Simulation summary

Formula, Symmetry, Method, Calculated largest eigenvalue gap in the neighborhood of the Fermi level [eV], Calculated E_LUMO − E_HOMO [eV]
La2W3O12, "C2/c, monoclinic", HSEsol, 5.354, 5.354